First-principles data

According to r²SCAN, Zr$_3$PdPt$_2$Zn$_3$ [#189] has a L* value of 80, a CIELAB a* of -1, a color parameter b* of 4 and a colour coordinate C* (CIELAB) of 4. At the r²SCAN level, Y$_2$AuAl$_8$ [#123] shows a L* value of 80, a CIELAB a* of -1, a color parameter b* of -5 and a colour coordinate C* (CIELAB) of 5. At the r²SCAN level, Sc$_4$BSeS$_2$ [#119] shows a L* value of 64, a CIELAB a* of -2, a color parameter b* of 1 and a colour coordinate C* (CIELAB) of 2. According to r²SCAN+U, MnIrO$_4$ [#65] has a L* value of 67, a CIELAB a* of -2, a color parameter b* of -2 and a colour coordinate C* (CIELAB) of 3. At the r²SCAN level, Pd$_3$Pt$_2$Au [#123] shows a L* value of 87, a CIELAB a* of 1, a color parameter b* of 4 and a colour coordinate C* (CIELAB) of 4. At the r²SCAN level, Nd2Zn5Sn [Cmcm] shows a L* value of 76, a CIELAB a* of 2, a color parameter b* of -4 and a colour coordinate C* (CIELAB) of 4. At the r²SCAN level, SrNi$_2$In$_3$ [#63] shows a L* value of 75, a CIELAB a* of 3, a color parameter b* of -3 and a colour coordinate C* (CIELAB) of 5. According to r²SCAN, Y$_2$W$_3$Si$_4$ [#14] has a L* value of 74, a CIELAB a* of 2, a color parameter b* of 1 and a colour coordinate C* (CIELAB) of 2.